DFT results

formula & symmetry & system & functional & remark & result & lab value \\
\hline
protoenstatite (MgSiO3) & - & - & DFT-LDA & doubtful & directionally averaged hole effective mass (harmonic mean) 2.574 mₑ & - \\
ordered ZnS0.5Se0.5 & P3m1 & -3.6% (0001) biaxial strain, out-of-plane dimension fixed & r2SCAN meta-GGA & - & directionally averaged hole effective mass (harmonic mean) 0.429 mₑ; E(ε) − E(0) 32.97 meV/atom; mean in-plane stress (negative in compression) -7.301 GPa & - \\
InGa2BN4 & P3m1 & - & r2SCAN meta-GGA & - & directionally averaged hole effective mass (harmonic mean) 0.484 mₑ & - \\
ordered Hf0.5Ti0.5RuO4 & P4mm & - & optB88-vdW & doubtful & directionally averaged hole effective mass (harmonic mean) 2.740 mₑ & - \\
Ba3AsPO8 & R3m & +4.5% uniaxial strain along [0001], other dimensions held & r2SCAN meta-GGA & - & directionally averaged hole effective mass (harmonic mean) 3.059 mₑ; E(ε) − E(0) 11.37 meV/atom; uniaxial tensile stress (negative in compression) 5.238 GPa & - \\
AlB5N6 & P-62m & at 1.5 GPa & PBE+D3(BJ) & - & directionally averaged hole effective mass (harmonic mean) 0.885 mₑ & - \\
Cs2CaH2Cl2 & P4/mmm & - & r2SCAN+D3(BJ) & doubtful & directionally averaged hole effective mass (harmonic mean) 3.586 mₑ & - \\
Cd2AgBiO4 & Pmc21 & - & DFT (PBEsol) & - & directionally averaged hole effective mass (harmonic mean) 1.490 mₑ & - \\
ordered Ga0.5Al0.5As0.875Sb0.125 & Pm & uniaxial [001] strain of -2% & DFT (PBEsol) & - & directionally averaged hole effective mass (harmonic mean) 0.141 mₑ; E(ε) − E(0) 3.595 meV/atom; uniaxial tensile stress (negative in compression) -2.387 GPa & - \\
chalcopyrite CuGaS2 & I-42d & - & DFT (PBEsol) & - & directionally averaged hole effective mass (harmonic mean) 0.322 mₑ & hole mass 0.69 m_e (chalcopyrite) \\
WMoS2Se2 & P3m1 & +1.5% biaxial strain in the (0001) plane, other dimensions held & vdW-DF-C09 & - & directionally averaged hole effective mass (harmonic mean) 0.722 mₑ & - \\
TiSiO4 & Pmn21 & - & r2SCAN meta-GGA & - & directionally averaged hole effective mass (harmonic mean) 1.680 mₑ & - \\